{"compound": "Al3GaN4", "space_group": "P-43m", "method": "LDA", "energy of mixing from GaN and AlN in the F-43m structure [meV/atom]": 1.045}